First-principles data

(100) orthorhombic AlInPAs surface (space group Pmn21), 4.1 Å thick layer
functional: r2SCAN+rVV10
electron affinity (EA): 3.6 eV

monoclinic Ni7Co2Fe3 (space group C2)
functional: PBEsol+DMFT
maximum dynamically screened moment of a d shell in the paramagnetic state: 2.420 Bohr magnetons
max. d-shell μ_inst: 2.686 Bohr magnetons

AgNiSe3, film, in (010) orientation,, slab thickness of about 12 Å, indexed in the ordered cell, Se atoms nearest the surface replaced with Te
functional: PBEsol
mean nearest-neighbour distance: 2.405 Å
thickness excluding van der Waals radii: 10.73 Å
distance from a substituted site to the nearest host atom in the film: 2.472 Å

tetragonal SnSrBa2O (space group P4/mmm)
functional: AM05
theoretical bandgap: 0.0 eV

(001) monoclinic YS2 surface (space group P21/c), 15.4 Å thick layer
functional: TM
theoretical bandgap: 1.3 eV

CuPtF6 (space group P-1)
functional: mBEEF
largest single-site spin moment (m_max): 0.780 Bohr magnetons

tetragonal CrW2 (space group I4/mmm)
functional: r2SCAN
cell length a: 3.073 Å
lattice constant c: 9.193 Å
crystallographic density D_x: 16.05 g/cm3
mean nearest-neighbour distance: 2.633 Å
min. internuclear distance: 2.633 Å

monoclinic HgSn2Pb3Te6 (space group Pm)
functional: HSE12
remark: doubtful: the average over energy may be far from the value at the Fermi level itself, and can even change the other way
density of states N(E) averaged over approximately E_F ± 0.4 eV: 0.099 states/eV per atom

cubic Al4PN3 (space group Pm-3m)
functional: vdW-DF3-opt2
E_f: -0.6 eV per atom

rhombohedral Pt4Th3 (space group R-3), neutral platinum vacancy (V_{Pt}) (site 2 of 3), 28-atom cell, Th-rich growth conditions
functional: MS-PBEl
remark: doubtful: it includes the strain energy of another functional's geometry
formation energy E_f: -0.3 eV

tetragonal Al11Hf5 (space group P4mm), neutral hydrogen at an interstitial site (H_{i}), 32-atom cell, Hf-rich growth conditions
functional: r2SCAN+D3(BJ)
formation energy E_f: 0.1 eV

CdAs2 (space group P21/c), (001) surface, 8.2 Å film
functional: r2SCAN
mean nearest-neighbour distance: 2.464 Å
slab thickness between the outermost nuclei: 6.810 Å
min. internuclear distance: 2.392 Å

RuPtZnAl (space group F-43m), neutral Zn-on-Ru antisite, 32-atom cell, from the pure elements
functional: SevenNet-0 (machine-learned potential)
formation energy E_f: 0.0 eV

monoclinic TiZrS4 (space group P2/m), ultrathin sheet, layer count 2
functional: rev-vdW-DF2
hole conductivity effective mass (directional harmonic mean): 0.206 mₑ

(100) monoclinic Al3Ga2Mg2 surface (space group C2/m), 4.7 Å thick layer
functional: vdW-DF-cx
work function φ: 3.8 eV

monoclinic NiPd3Pt4 (space group C2/m), neutral nickel-on-platinum antisite (Ni_{Pt}) (next to 1 Ni, 7 Pd and 4 Pt), 32 atoms per supercell
functional: BEEF-vdW
density of states N(E) averaged over approximately E_F ± 0.4 eV: 1.509 states/eV per atom
spin polarisation near the Fermi level: -26.43 %
net μ_spin per cell: 10.84 Bohr magnetons
largest single-site spin moment (m_max): 0.874 Bohr magnetons

Rh3Cu (space group R-3m), (11-20) surface, 5.3 Å film
functional: HSE06
theoretical bandgap: 0.0 eV

(100) orthorhombic GaPd2Y surface (space group Pnma), 10.9 Å thick layer
functional: WC
work function φ: 4.4 eV

orthorhombic Ni2Co4WMo (space group Cmmm)
functional: RPA@r2SCAN
E_f: 0.0 eV per atom

cubic Co3MnSe4 (space group P-43m), chromium substitutional on manganese (Cr_{Mn}), site fraction 1/4
functional: PBEsol
density of states N(E) averaged over approximately E_F ± 0.4 eV: 0.897 states/eV per atom
spin polarisation near the Fermi level: -2.47 %
net μ_spin per cell: 6.513 Bohr magnetons
largest single-site spin moment (m_max): 1.312 Bohr magnetons

trigonal Sn6Ge5Si (space group P3m1), gallium substitutional on germanium (Ga_{Ge}) (site 2 of 5), site fraction 1/15
functional: r2SCAN
substitutional energy: -0.5 eV

monoclinic VHfSe3Te (space group Cm), ultrathin sheet, 1-layer-thick film
functional: HSE06+D3(BJ)
density of states N(E) averaged over approximately E_F ± 0.2 eV: 0.222 states/eV per atom
spin polarisation near the Fermi level: 48.02 %
largest single-site spin moment (m_max): 1.815 Bohr magnetons

Ag8In3 (space group C2/m), (100) surface, 13.5 Å film
functional: r2SCAN
surface energy σ: 1.0 J/m2

(110) tetragonal ZnRuHf2 surface (space group P4/mmm), 13.6 Å thick layer
functional: r2SCAN+SOC
surface energy σ: 1.9 J/m2

hexagonal Sn3La3Ca2 (space group P63/mcm)
functional: HSE06
remark: doubtful: the average over energy may be far from the value at the Fermi level itself, and can even change the other way
density of states N(E) averaged over approximately E_F ± 0.4 eV: 0.399 states/eV per atom

(100) tetragonal Mo6Ta surface (space group I4/mmm), 7.9 Å thick layer
functional: HSE06
work function φ: 3.9 eV

monoclinic HgAg2GeS3Se (space group Cm)
functional: PBEsol+D3
theoretical electronic gap between occupied and empty levels: 0.066 eV

MgIn5Se8 (space group I-4m2), neutral In vacancy (6-fold site), 28-atom cell, from the pure elements
functional: PBEsol
remark: doubtful: it relaxed to a cell whose proportions differ from the given one's by over 8%
formation energy E_f: 2.0 eV

monoclinic Mo5S6Se4 (space group Cm)
functional: HSE06+D3(BJ)
theoretical lowest direct band-gap energy E_dir: 2.025 eV
hole conductivity effective mass (directional harmonic mean): 0.747 mₑ

monoclinic SnSi3 (space group Pm), lead substitutional on tin (Pb_{Sn}) (site 3 of 3), site fraction 1/6
functional: HSE06
density of states N(E) averaged over approximately E_F ± 0.4 eV: 0.091 states/eV per atom

In2NP (space group P3m1), C substituting for N (site 1 of 3), 1 in 9
functional: r2SCAN
substitutional energy: 2.1 eV

orthorhombic TlV5 (space group Cmmm)
functional: HSE06
V/N: 14 A^3/atom